DFT results

Calculations on a Zn atom (neighbours O at 1.90, 1.99, 2.02, 2.21 and 2.36 Å; nearest metal Ga at 2.78 Å) in low-density amorphous InGaZnO4 (5.53 g/cm³) (defect-free, quenched sample 5) with HSE06 ΔSCF on r2SCAN geometries (remark: not checked against measurements; a learned potential made the glass) yield a Zn 2p core-level binding energy shift relative to the Zn average in the defect-free film of 0.10 eV.